DFT results

Calculations on LaPdAl (P-6m2, no. 187) with DFT (PBEsol) yield a near-Fermi-level density of states (DOS, window half-width ≈ 0.2 eV) of 0.879 states/eV per atom and a mean Fermi velocity ⟨v<sub>F</sub>⟩ of 4.108 10⁵ m/s.

With DFT (PBEsol), we obtain for Nb2TaMo (Fm-3m) a near-Fermi-level density of states (DOS, window half-width ≈ 0.2 eV) of 1.053 states/eV per atom and a mean Fermi velocity ⟨v<sub>F</sub>⟩ of 6.080 10⁵ m/s.

With WC, we obtain for Sr<sub>2</sub>Ga<sub>2</sub>Bi (Cmmm, no. 65) (+3% (001) biaxial strain) a near-Fermi-level density of states (DOS, window half-width ≈ 0.2 eV) of 0.619 states/eV per atom.

Calculations on ZrNi<sub>2</sub>In<sub>5</sub> (I4/mmm, no. 139) with DFT-LDA yield a near-Fermi-level density of states (DOS, window half-width ≈ 0.2 eV) of 0.371 states/eV per atom.

Calculations on gadolinium ditelluride (P4/nmm, no. 129) (+1% strain applied along the [001] axis) with mBEEF (remark: doubtful) yield a near-Fermi-level density of states (DOS, window half-width ≈ 0.2 eV) of 0.205 states/eV per atom.

Calculations on SrCuSb<sub>2</sub> (P4/nmm, no. 129) (same cell size and shape as CaCuSb<sub>2</sub>) with OFR2 yield a near-Fermi-level density of states (DOS, window half-width ≈ 0.2 eV) of 0.424 states/eV per atom.

With DFT (PBEsol), we obtain for FeAlSi2 (Cmcm) (+3% uniaxial strain along [001]) a near-Fermi-level density of states (DOS, window half-width ≈ 0.2 eV) of 0.383 states/eV per atom, an energy difference ΔE with respect to the unstrained lattice of 8.084 meV atom⁻¹ and a tension-positive uniaxial stress of 6.673 GPa.

Calculations on VSiGe (P3<sub>1</sub>12, no. 151) with PBEsol+SOC yield a near-Fermi-level density of states (DOS, window half-width ≈ 0.2 eV) of 0.610 states/eV per atom.